{"compound": "Mg2SiO4", "space_group": "#55", "system": "under 7.5 GPa", "method": "DFT (r2SCAN)", "enthalpy difference with respect to the Pnma structure [meV/atom]": 100.0}